First-principles data

When intermetallic CoCu (C2/m) (ordered C2/m structure) is calculated with PBE, the density of electronic states g(E) within roughly 0.4 eV on either side of the Fermi level is 0.952 states/eV per atom, the spin polarization P close to the Fermi level is -63.86 %, the maximum spin magnetic moment on a single atom is 1.620 μB and the energy relative to the Cm ordering is -8.570 meV per atom.
We ran rSCAN on the tungsten cobalt silicide WCoSi (Amm2) (+1.6% [010] uniaxial strain) and found that its density of electronic states g(E) within roughly 0.4 eV on either side of the Fermi level is 0.561 states/eV per atom.
We ran PBEsol on Hf3Al3C5 (P63/mmc) (+1% biaxial strain in the (0001) plane) and found that its density of electronic states g(E) within roughly 0.4 eV on either side of the Fermi level is 0.085 states/eV per atom, its energy difference ΔE with respect to the unstrained lattice is 3.720 meV per atom and its average of the two in-plane principal stresses (tension taken as positive) is 4.978 GPa.
We ran r2SCAN on Ti7HfSi7Ge (Pm) ((001) in-plane biaxial strain of +4.5%) and found that its density of electronic states g(E) within roughly 0.4 eV on either side of the Fermi level is 0.424 states/eV per atom, its energy difference ΔE with respect to the unstrained lattice is 54.08 meV per atom and its average of the two in-plane principal stresses (tension taken as positive) is 11.60 GPa.
When the hafnium zirconium molybdenum nitride HfZrMo4N6 (P312) ((0001) in-plane biaxial strain of +1%) is calculated with r²SCAN+SOC, the density of electronic states g(E) within roughly 0.4 eV on either side of the Fermi level is 0.306 states/eV per atom.
We ran GFN1-xTB (tight binding) on W3NbS2Se6 (Pm) and found that its density of electronic states g(E) within roughly 0.4 eV on either side of the Fermi level is 0.296 states/eV per atom, its Voigt–Reuss–Hill shear modulus is 31.06 GPa and its VRH Young's modulus is 78.27 GPa.
We ran PBE on AgAl5Te8 (F-43m) (remark: doubtful) and found that its density of electronic states g(E) within roughly 0.4 eV on either side of the Fermi level is 0.091 states/eV per atom.
When TaVO4 (P21/c) (on the lattice of TaNbO4) is calculated with PBEsol, the density of electronic states g(E) within roughly 0.4 eV on either side of the Fermi level is 0.376 states/eV per atom and the spin polarization P close to the Fermi level is 88.63 %.
We ran PBEsol on the iridium platinum silicide IrPt7Si8 (Pm) and found that its density of electronic states g(E) within roughly 0.4 eV on either side of the Fermi level is 0.240 states/eV per atom.
When the lead tin niobium oxide Pb2SnNb3O9 (P-3m1) ((0001) in-plane biaxial strain of +1.6%) is calculated with PBEsol, the density of electronic states g(E) within roughly 0.4 eV on either side of the Fermi level is 0.342 states/eV per atom, the energy difference ΔE with respect to the unstrained lattice is 1.853 meV per atom and the average of the two in-plane principal stresses (tension taken as positive) is 1.960 GPa.
When the zirconium niobium ruthenium silicide ZrNbRu2Si2 (Pm) (+2% [100] uniaxial strain) is calculated with SCAN, the density of electronic states g(E) within roughly 0.4 eV on either side of the Fermi level is 0.579 states/eV per atom, the energy difference ΔE with respect to the unstrained lattice is 3.748 meV per atom and the uniaxial tensile stress (negative in compression) is 3.845 GPa.
When the cadmium copper tin oxide CdCu3Sn2O8 (Imm2) is calculated with PBEsol, the density of electronic states g(E) within roughly 0.4 eV on either side of the Fermi level is 0.450 states/eV per atom, the spin polarization P close to the Fermi level is 12.11 % and the maximum spin magnetic moment on a single atom is 0.338 μB.
We ran LDA on the cadmium manganese selenide CdMn5Se6 (C2/m) (in the unit cell of CdMn5Te6) and found that its density of electronic states g(E) within roughly 0.4 eV on either side of the Fermi level is 0.686 states/eV per atom, its spin polarization P close to the Fermi level is 11.78 % and its maximum spin magnetic moment on a single atom is 3.937 μB.
When unstrained CrN (NaCl type) is measured, the ordered moment is 2.4 μB (for Cr, low temperature, neutron diffraction). When the chromium nitride CrN (I4/mmm) ((001) in-plane biaxial strain of -2.4%) is calculated with PW91, the density of electronic states g(E) within roughly 0.4 eV on either side of the Fermi level is 0.632 states/eV per atom and the maximum spin magnetic moment on a single atom is 1.856 μB.
When Li (Im-3m) is calculated with PBE+D3, the density of electronic states g(E) within roughly 0.4 eV on either side of the Fermi level is 0.462 states/eV per atom and the energy difference ΔE with respect to the R-3m phase is 5.23 meV per atom.
We ran BLYP on TiMo2NbO8 (C2/m) (remark: not the ground state) and found that its density of electronic states g(E) within roughly 0.4 eV on either side of the Fermi level is 0.588 states/eV per atom, its spin polarization P close to the Fermi level is 15.81 % and its maximum spin magnetic moment on a single atom is 0.714 μB.